* Co2Si-type Ni₂Ge, (001) surface, 3.6 Å film: PBE nearest-neighbor distance averaged over all atoms 2.389 Å, extent of the slab's atomic coordinates along the surface normal 2.338 Å, shortest interatomic distance 2.298 Å
* Sn₂Ag₂Co in #187, (11-20) surface, 6.6 Å film: PBEsol nearest-neighbor distance averaged over all atoms 2.625 Å, extent of the slab's atomic coordinates along the surface normal 4.577 Å, shortest interatomic distance 2.492 Å
* ordered Mg₀.₅Cd₀.₅Te in #160, (11-20) surface, 4.6 Å film: PBE nearest-neighbor distance averaged over all atoms 2.760 Å, extent of the slab's atomic coordinates along the surface normal 2.860 Å, shortest interatomic distance 2.739 Å
* AgCuI2 in P21/m, sheet, 2 layers: PBE+D3(BJ) nearest-neighbor distance averaged over all atoms 2.705 Å, vertical distance between the top and bottom atoms 10.00 Å, mean interlayer d-spacing 6.210 Å